{"formula": "Mo₃NbTi₄C₄", "sg": "R3m, #160", "case": "neutral Mo-on-Ti antisite (MoTi) (site 1 of 2), 24-atom simulation cell, with respect to the elemental phases", "xc": "r2SCAN+D3(BJ)-ATM", "formation energy [eV]": 1.16}
{"formula": "Zn₂CuP₂O₈", "sg": "P-1, #2", "case": "neutral Zn-site vacancy (VZn), 26-atom simulation cell, with respect to the elemental phases", "xc": "DFT (PBEsol)", "formation energy [eV]": 4.79}
{"formula": "Ga₂In₄PAs₅", "sg": "Pm, #6", "case": "neutral In-on-Ga antisite (InGa) (site 1 of 2), 24-atom simulation cell, with respect to the elemental phases", "xc": "rev-vdW-DF2", "remark": "doubtful: it includes the strain energy of another functional's geometry", "formation energy [eV]": 0.36}
{"formula": "Si₅C", "sg": "Cmc2₁, #36", "case": "neutral Si-site vacancy (VSi) (site 5 of 5), 60-atom cell, C-rich growth conditions", "xc": "PET-MAD-S 1.6 (machine-learned potential)", "formation energy [eV]": 1.44}
{"formula": "GaCoV₃Se₈", "sg": "R3m, #160", "case": "neutral vanadium-site vacancy (v_V), 26-atom simulation cell, with respect to the elemental phases", "xc": "DFT (PBEsol)", "formation energy [eV]": 2.93}
{"formula": "AlTa₂C", "sg": "R3m, #160", "case": "neutral C-site vacancy (VC), 28-atom simulation cell, with respect to the elemental phases", "xc": "hybrid DFT (HSE06)", "remark": "doubtful: it includes the strain energy of another functional's geometry", "formation energy [eV]": 2.32}
{"formula": "LaPt3Sn", "sg": "P4mm", "case": "neutral La vacancy, 30-atom cell, from the pure elements", "xc": "r2SCAN+SOC", "remark": "doubtful: it includes the strain energy of another functional's geometry", "formation energy [eV]": 4.80}
{"formula": "RbLuO2", "sg": "P63/mmc", "case": "neutral Li interstitial, 32-atom cell, from the pure elements", "xc": "PBEsol+D3(BJ)", "remark": "doubtful: it includes the strain energy of another functional's geometry", "formation energy [eV]": 1.90}